Computed values

Compound & Case & Theory & Remark & Result \\
\hline
α-cristobalite SiO$_2$(101) slab terminated by single silanols at a coverage of 4.9 nm⁻² & reaction O-H* + Hf(MeCp)2Me(OMe) → O-Hf(MeCp)2(OMe)* + CH4 (Hf(MeCp)2Me(OMe) = methoxo(methyl)bis(methylcyclopentadienyl)hafnium), supercell area of 1.63 nm² & r2SCAN+rVV10 & not checked against measurements & reaction energy (from the separated reactants to the separated products) -2.42 eV \\
bare TiN(100) & reaction [C4H9S]* + GaCl3 → Cl* + [C4H9S]GaCl2 at a full inhibitor layer of butanethiol (bound by BuSH → C4H9S* + ½ H2; 5.6 per nm²), 1.78 nm² cell, gas at 10 Pa & transition-state theory on r2SCAN+rVV10 & not checked against measurements; from a constrained structure, not a true saddle; the reference layer relaxed to a lower form; the top may be a constrained point on the way into the layer; with estimated vibrations & Arrhenius activation energy of the reaction from the adsorbed state (250 °C) 1.47 eV; log10 of the prefactor of the reaction from the adsorbed state in s⁻¹ (250 °C) 12.1; log10 of the rate constant of the reaction from the adsorbed state in s⁻¹ (250 °C) -2.1; log10 of the reaction probability per collision (250 °C) -15.4 \\
aminated m-HfO$_2$(001) (3.8 μ-NH$_2$ and 3.8 μ-OH per nm²) & reaction [C4H9S]* + HfCl4 → Cl* + [C4H9S]HfCl3 at a full inhibitor layer of butanethiol (bound by BuSH + NH2* → C4H9S* + NH3; 3.8 per nm²), supercell area of 1.06 nm² & r2SCAN+rVV10 & not checked against measurements; in the adsorbed product the ligand only bridges to the surface; the slab has a lower form & reaction energy (from the separated reactants to the adsorbed products) 0.21 eV \\
clean tungsten (110) surface & reaction HfCl4 → HfCl3* + Cl* at a full inhibitor layer of pentanenitrile (bound by BuCN → C5H8N* + ½ H2; 2.7 per nm²), 1.48 nm² supercell, gas pressure 10 Pa & transition-state theory on optB88-vdW//r2SCAN+rVV10 & not checked against measurements; from a constrained structure, not a true saddle; the top may be a constrained point on the way into the layer; with estimated vibrations & log10 of the rate constant of the reaction from the adsorbed state in s⁻¹ (250 °C) 7.3; log10 of the reverse rate constant in s⁻¹ (250 °C) 6.9 \\